First-principles data

With rMS-RPBEl, we obtain for neutral Hf_Sc in Sc2HfB6 (space group P6/mmm) (27-atom cell, from the pure elements) (remark: doubtful: it includes the strain energy of another functional's geometry) an E_f of -0.7 eV. With PBEsol, we obtain for the PtAg(10-11) surface (space group R-3m) (4.8 Å film) an E_vac − EF of 5.1 eV. Calculations on CrFe4Ir4 (space group I4/mmm) with PBEsol (remark: doubtful: two programs disagree under PBEsol) yield a magnetization M of 0.7 μ_B/atom. Calculations on neutral Va_Hf (site 2 of 2) in CaHf3Pd12 (space group P4/mmm) (32-atom cell, from the pure elements) with PET-MAD-S 1.6 (machine-learned potential) yield an E_f of 4.6 eV. With PET-OMat-S (machine-learned potential), we obtain for Co3Cu4 (space group Imm2) an atomic volume of 11 Å^3/atom. Calculations on Pt_Ag (next to 12 Ag) in Ag2Al (space group P4/nmm) (1 in 16) with HSE06 yield a substitution energy of -0.2 eV. With PBEsol, we obtain for CdAs2 (space group Pna21) a heat of formation of 0.0 eV/atom. Experiment gives CdAs2 (tetragonal, I4122) a formation enthalpy of -17.5 kJ/mol (298 K). Calculations on W8Ru (space group I4/mmm) with SCAN+rVV10 yield a density of electronic states g(E) within roughly 0.2 eV on either side of the Fermi level of 0.711 states/eV per atom. With PBEsol, we obtain for neutral Va_Y (18-fold site) in YCo3Ga2 (space group P6/mmm) (36-atom cell) (remark: doubtful) a total magnetic moment per cell of 5.917 μB. With HISS, we obtain for Zr3V3C (space group Fd-3m) a density of electronic states g(E) within roughly 0.4 eV on either side of the Fermi level of 0.962 states/eV per atom. With HSE06, we obtain for ScRhZn4 (space group F-43m) a theoretical width of the largest electronic gap close to EF of 0.577 eV and a theoretical highest occupied to lowest unoccupied eigenvalue gap of 0.577 eV. With HSEsol, we obtain for neutral Va_O (next to 1 Rh and 2 Ta) in RhTaO4 (space group P2/c) (48-atom cell) a theoretical width of the largest electronic gap close to EF of 1.378 eV and a theoretical highest occupied to lowest unoccupied eigenvalue gap of 1.378 eV.